Simulation summary

| Crystal | Symmetry | Theory | Formation energy [eV/atom] |
|---|---|---|---|
| InY10Zn | I4/mmm, tetragonal | HSE06 | -0.14 |
| ordered In0.5Ga0.5P | P3m1, trigonal | LDA | -0.26 |
| GaLiTe2 | I4/mcm, tetragonal | BEEF-vdW | -0.50 |
| IrMgTlZr | F-43m, cubic | SCAN | -0.42 |